Calculated properties

- gaseous SnH(OMe)2, name: hydridodimethoxotin: binary-encounter-Bethe (BEB) theory on G0W0 levels//ωB97X-D3(BJ) (remark: not checked against measurements) electron-impact ionization rate coefficient (Maxwellian electrons, kT = 2 eV) 4e-16 m³/s, electron-impact ionization rate coefficient (Maxwellian electrons, kT = 3 eV) 3.1e-15 m³/s, electron-impact ionization rate coefficient (Maxwellian electrons, kT = 5 eV) 1.9e-14 m³/s, electron-impact ionization rate coefficient (Maxwellian electrons, kT = 10 eV) 9.8e-14 m³/s
- aqueous reaction of water with the Al₂O₃ model cluster AlF₂(H₂O)-OAl(OH)₂(H₂O) that breaks the Al–O bond, neat H₂O, hydrolytic route, 3 added explicit H₂O: ωB97M-V/C-PCM//B3LYP-D4 (remark: this method missed its lab check; includes the metal's uptake of water; the metal may hold too few waters; forms with a further bridge, which can be much lower, were left out) Gibbs energy of the product complex relative to the separated reactants (25 °C) -38.7 kJ/mol
- aqueous cleavage of the Ge-H bond of GeH2(GeH3)-H (a cluster model of germanium) by acid hydrolysis with H3O⁺, 3 extra explicit H2O, [etchant] = 1 M, direct route, no adduct: ωB97M-V/C-PCM//B3LYP-D4 (remark: this method missed its lab check; the change with temperature is unreliable; ωB97M-V's barriers for Ge and SiGe are far above those from measured etch rates) log10 of the Eyring rate per bond in s⁻¹ (80 °C, 1 mol/L of etchant) -10.9, log10 of the Eyring rate per bond in s⁻¹ (160 °C, 1 mol/L of etchant) -8.1
- amorphous Ga-Zn oxide (Ga:Zn = 1:2), O atom (bonded to 4 Zn; 2.94 Å from the defect) at an O vacancy (charge +2; the missing O was bonded to 1 Ga and 2 Zn; nearest metals Zn at 2.3 Å, Zn at 2.6 Å, Ga at 2.9 Å, Zn at 3.1 Å and Zn at 3.1 Å): DFT (r2SCAN) (remark: not checked against measurements; a learned potential made the glass; without the cell's charged background, about 0.2 eV higher per unit of positive charge; with the core hole its sign may differ) initial-state O 1s binding-energy shift (relative to its element's mean in the defect-free film) 0.08 eV, initial-state O 1s binding-energy shift (relative to the same atom without the defect) 0.15 eV
- porous OSG (SiCOH) with CH3/Si = 2/3 (Si₂₇C₁₈O₄₅H₅₄ cell), reaction Si-CH3 + HBr → Si-Br + CH4 of one molecule with one Si-CH3 bond, attack at the Si of one SiO3C1 unit, 1.84 Å bond taken as typical, leaving C attached to 3 H and 1 Si at 110°, 111° and 112° to this bond: r2SCAN+rVV10 (remark: the glass is a bond-switching model) zero-point correction to the energy of the molecule beside the bond before it reacts (relative to the free gas and the empty glass) 0.05 eV, zero-point correction to the transition-state energy (relative to the free gas and the empty glass) 0.10 eV, zero-point correction to the reaction energy (from the free gas and the empty glass, with the by-product removed to the gas) 0.08 eV
- In-Ga-Zn oxide (amorphous, 3:1:2 metal atomic ratio), O atom (bonded to 2 In, 1 Ga and 1 Zn; 3.78 Å from the defect) at interstitial H (charge -1; as H on metal; nearest metals Zn at 1.7 Å, In at 1.9 Å, In at 2.2 Å, In at 2.8 Å and In at 3.2 Å): DFT (r2SCAN) (remark: such values missed their lab check; a learned potential made the glass; usually not the lowest form at this charge) quadrupole coupling C_Q of ¹⁷O 1.53 MHz, field-gradient asymmetry η 0.84
- a-HfO₂ on a-InGa₃Zn₂O₈, O atom (bonded to 4 Hf at 2.11 to 2.33 Å; 6.0 Å into the amorphous HfO2 from the interface) in a stack: PBEsol ΔSCF on HSE06 geometries (remark: atoms' shifts narrowly missed their lab check; one small model of the interface) core-level O 1s binding-energy shift (relative to the mean line inside the amorphous HfO2) -0.23 eV, initial-state part of the O 1s shift (relative to the mean line inside the amorphous HfO2) -0.18 eV, final-state (screening) part of the O 1s shift (relative to the mean line inside the amorphous HfO2) -0.05 eV
- bulk solid LiF (Fm-3m), etch reaction LiF(s) + Hacnac(g) → Li(acnac)(g) + HF(g) (acnac = 4-iminopent-2-en-2-olate): RPBE//r2SCAN+rVV10 (remark: only r2SCAN+rVV10 has a lab check's verdict) overall reaction energy per atom removed 2.07 eV
- atomic C adsorbed on Al/Cu-terminated θ-CuAl2(101): RPBE//rev-vdW-DF2 (remark: the same calculation in rev-vdW-DF2 missed its lab check; the surface itself rearranges) formation energy (against CH4(g) and H2(g)) 2.52 eV
- m-ZrO₂, (Ga_Zr + Ge_Zr) complex, charge 0, spin 1/2, about C1 symmetry, nucleus: Zr with 7 O at 2.09 to 2.25 Å, 3.36 Å from the atom with the most spin: r2SCAN on HSE06 geometries (remark: a lower, rearranged state exists; the isotropic part is numerically unsure by about 3 MHz; the isotropic part lacks core polarization; in a test radical the isotropic part was over 25% off the all-electron value) isotropic ⁹¹Zr hyperfine coupling a 4.58 MHz
- In-Ga-Zn oxide (amorphous, 2:1:3 metal atomic ratio), O atom (bonded to 1 Ga and 3 Zn; 3.88 Å from the defect) at interstitial H (charge -1; as a hydroxyl; nearest metals Zn at 2.4 Å, Zn at 2.5 Å, Ga at 2.5 Å, In at 2.8 Å and Ga at 3.0 Å): LAK on r2SCAN geometries (remark: such values missed their lab check; a learned potential made the glass; metals trap two of the electrons, and in HSE06 such forms are almost never as stable as charge +1; includes a lasting rearrangement of the glass) quadrupole coupling C_Q of ¹⁷O -1.92 MHz
- addition reaction WOCl₄ + HBr → W(OH)BrCl₄ in the gas phase: PW6B95-D3(BJ)//ωB97X-D3(BJ) (remark: not checked against measurements) activation enthalpy at 298 K (from separated reactants, singlet path) 80.8 kJ/mol
- diffusion of tin atoms along the Σ9 coincidence-site-lattice symmetric tilt boundary (221)[1-10] in fcc rhodium: DFT (r2SCAN) (remark: this method missed its lab check) activation energy including any defect formation (along [1-10]) 2.04 eV, activation energy including any defect formation (along [11-4]) 2.34 eV, activation energy in the easiest direction minus the bulk's -1.38 eV, activation energy in the easiest direction minus the bulk's, plus the segregation energy -1.63 eV
- rutile TiO2 (P42/mnm), Rh on Ti's site, charge +1, spin 1, about Cs symmetry, nucleus: Rh with 6 O at 1.82 to 1.99 Å, part of the defect and with the most spin: PBEsol on HSE06 geometries (remark: transition-metal guests' couplings missed their lab check; the orbital term is left out, and may be large) isotropic ¹⁰³Rh hyperfine coupling a 22.6 MHz, axial ¹⁰³Rh hyperfine coupling b (A∥ = a + 2b) -8.77 MHz
- wurtzite-type GaN with strontium substituted on 4.17% and hafnium on 4.17% of the cation sites, 0 GPa, one Ga₄₄Sr₂Hf₂N₄₈ quasirandom supercell, spatially uniform +P to −P switching through P6_3/mmc: HSE06 on r2SCAN+rVV10 geometries theoretical band gap (at the transition state) 2.53 eV
- fragmentation of adsorbed Mo(C₆H₆)₂ into Mo(C₆H₆) and C₆H₆ adspecies on Si-terminated Mo₅Si₃(110): r2SCAN+rVV10//rev-vdW-DF2 (remark: this method puts whole depositions too far uphill) reaction energy (each species adsorbed separately) -2.44 eV
- gas-phase dissociation PtF(acac)⁺ → PtF⁺ + acac, acac: acetylacetonato: ωB97M-V//ωB97X-D3(BJ) (remark: not checked against measurements; includes a large, rough spin-orbit shift; a ground state's spin is unsure) dissociation energy at 0 K 5.00 eV
- 4H-SiC (P63mc), Al on Si's site next to Be on Si's site, 4H polytype, charge -1, spin 1, on the hexagonal site of Si and the hexagonal site of Si, about C1 symmetry, nucleus: Be with 3 C at 1.78 to 1.90 Å, part of the defect, 2.19 Å from the atom with the most spin: hybrid DFT (HSE06) (remark: the ground state is unsure; the sign means little, as η is near 1) quadrupole coupling eQVzz/h of ⁹Be -1.28 MHz, field-gradient asymmetry η 0.98
- Cl loss from MoCl₅* to give MoCl₄* and Cl* on the Si-terminated (112) facet of tetragonal-phase MoSi₂ already covered by 6.5 Cl adatoms per nm², 1.24 nm² of surface per periodic cell: harmonic transition-state theory on r2SCAN+rVV10//rev-vdW-DF2 (remark: the same calculation in rev-vdW-DF2 missed its lab check on clean surfaces' barriers; the barrier may be far too high, as the path may not begin at the reactant's lowest pose; the saddle has no imaginary mode on a rigid slab; the surface itself rearranges; the layer rearranges into a higher form than its reference, and a lower one may exist; may include a further rebuilding of the surface; the saddle is mainly another motion than the bond's breaking; may be too fast, as any rise to the separated fragments isn't counted; further bonds break past the saddle) log10 of the reaction probability per collision from the gas (300 °C, if the layer doesn't block it) -11.2
- the reaction WO2Cl2(g) + 8/3 BH3(g) → W(s) + 2/3 BCl3(g) + 2 BH2OH(g) + H2(g): ωB97M(2) with measured sublimation enthalpies (remark: the same calculation in ωB97M-V missed its lab check) reaction enthalpy at 298 K -3.51 eV
- As vacancy near the interface of Al₀.₂₅Ga₀.₇₅As strained in-plane to the GaAs(001) lattice, 6.4 Å from interface 1 on the GaAs side, site with 4 Ga neighbors: TASK (remark: one site in one model; the defect moves or rebonds away from this site; not converged with the cell's size; the same calculation in HSE06 missed its lab check) effective correlation energy U (charge -1) 0.42 eV, effective correlation energy U (charge -2) -0.43 eV
- non-crystalline In-Ga oxide of metal composition In:Ga = 1:2, Ga atom (bonded to 4 O; 3.58 Å from the defect) at an O vacancy with one H 4.3 Å away (charge +1; as H on metal; the missing O was bonded to 1 In and 2 Ga; the metals nearest to the vacant site are Ga at 1.9 Å, In at 2.0 Å, Ga at 2.3 Å, In at 2.9 Å and Ga at 3.5 Å): DFT (r2SCAN) (remark: not checked against measurements; a learned potential made the glass; without the cell's charged background, about 0.2 eV higher per unit of positive charge; with the core hole its sign may differ) initial-state Ga 1s binding-energy shift (relative to its element's mean in the defect-free film) 0.18 eV, initial-state Ga 1s binding-energy shift (relative to the same atom without the defect) 0.39 eV
- dried amorphous SiO2, with strained, exposed Si and 1.4 free OH per nm², Zr atom (bonded to 4 N, and to O of the surface) of intact adsorbed Zr(NMe2)4, coverage 0.69 per nm²: r2SCAN+rVV10 (remark: one small patch, and a learned potential made the glass; the surface is metastable, as it has a lower form) shortest bond length Zr-N 2.03 Å, longest bond length Zr-N 2.41 Å, bond length Zr-O (to the surface) 2.07 Å, height above the adsorbate-free surface's top heavy atom 1.3 Å
- hydroxylated (0001) surface of wurtzite ZnO with 5.6 bridging OH groups per nm², O atom (in C2H5OZn; bonded to C and Zn) of the adsorbed product of the step O-ZnEt* + N2O → O-Zn(OEt)* + N2 (earlier: ZnEt2 binds at O-H and loses Et as C2H6), adsorbed at a surface density of 0.92 × 10¹⁴ per cm²: HSE06 ΔSCF on r2SCAN+rVV10 geometries (remark: its lab check passed, but had no case like this; the slab has an unscreened polarization field; the slab's own field lowers the top's lines by roughly 0.2 eV against the substrate's; the product may have lower forms) core-level O 1s binding energy (from the vacuum level of the adsorbate-free surface, calibrated to one measured line) 533.67 eV, core-level O 1s binding-energy shift (relative to the substrate's own line) 0.56 eV
- MgCp2 adsorbed on GaN(0001), with NH2 on three in four of the top Ga atoms and NH3 on the rest, intact molecule, surface coverage 0.95 nm^-2: HSE06-D3//r2SCAN+rVV10 (remark: not checked against measurements; the slab has an unscreened polarization field) adsorption energy (negative if bound) -0.55 eV
- Cl-passivated 2×1 Si(100) surface with each dimer atom capped by a single Cl, one impact of a neutral 75 eV Ar atom, 0° incidence, aimed 0.1 Å from the midpoint of the widest opening between the uppermost atoms, line of flight 1.90 Å from a Si atom lying 1.2 Å beneath the top and 0.15 Å from another Si atom lying 2.5 Å beneath the top, T_slab = 0 K, depths below the topmost host atom (negative above): r2SCAN molecular dynamics (remark: one trajectory, not a mean) kinetic energy of the projectile (at 0.7 fs) 75.03 eV, kinetic energy of the projectile (at 4.1 fs) 74.97 eV, kinetic energy of the projectile (at 7.5 fs) 74.66 eV, kinetic energy of the projectile (at 10.9 fs) 73.95 eV, kinetic energy of the projectile (at 14.4 fs) 73.40 eV, kinetic energy of the projectile (at 17.8 fs) 73.65 eV
- the gas-phase protolysis ZrCl4 + HN(CH3)2 → Zr(N(CH3)2)Cl3 + HCl: ωB97X-D3(BJ) activation entropy at 298 K and 1 bar (from separated reactants, singlet path) -145.0 J/(mol K), zero-point contribution to the activation enthalpy (from separated reactants, singlet path) -9.7 kJ/mol
- bare α-Al2O3(0001), C atom (bonded to 3 H and Al, and to Al of the surface) of intact adsorbed AlMeCl2, coverage 0.73 per nm²: PBEsol ΔSCF on r2SCAN+rVV10 geometries (remark: its lab check passed, but had no case like this) core-level C 1s binding energy (from the vacuum level of the adsorbate-free surface, calibrated to one measured line) 289.64 eV
- Ta(HCl)NCl₄* → TaNCl₄* + HCl* on the N-terminated ε-TaN(10-11) surface: harmonic transition-state theory on r2SCAN+rVV10//rev-vdW-DF2 (remark: the same calculation in rev-vdW-DF2 missed its lab check on barriers; no saddle, as the path falls straight to the products; a reactant or product has no intact minimum; further bonds break past the saddle) log10 of the forward rate constant in s⁻¹ (200 °C) 10.2, log10 of the forward rate constant in s⁻¹ (300 °C) 10.7, log10 of the forward rate constant in s⁻¹ (400 °C) 11.1
- aqueous reaction of OH⁻ and N(CH₃)₄⁺ with Si(NHSiH₃)F₂-NHSiH₃ (a model cluster for Si3N4) that breaks the Si–N bond, with 3 extra water molecules treated explicitly, 1 mol L⁻¹ preassembled etchant, via an associative pathway: LC-ωPBE-D3(BJ)/SMD//B3LYP-D4 (remark: this method missed its lab check; ωB97M-V's Si-N barriers are far below those from measured etch rates) Gibbs energy barrier at 25 °C (largest rise from the reactants or any minimum reached first) 49.4 kJ/mol, log10 of the Eyring rate per bond in s⁻¹ (25 °C, 1 mol/L of preassociated etchant) 4.1
- wurtzite BeO (P6₃mc), Vac_O, net spin moment: 0 μB for charge +2, 1 μB for charge +1: r2SCAN + one-dimensional multiphonon theory with HSE06 coupling (remark: such values missed their lab check badly, and real capture can be far faster) direct multiphonon capture cross-section at 300 K (hole capture at charge +1) 6e-22 cm²
- β-Si3N4(0001) with 6.0 NH2 and 6.0 NH per nm², reaction N-H* + SiBr4 → N-SiBr3* + HBr (first ligand exchange), 1.50 nm² cell: RPBE//r2SCAN+rVV10 (remark: not checked against measurements; includes a rearrangement after desorption) desorption energy of the gaseous product -0.88 eV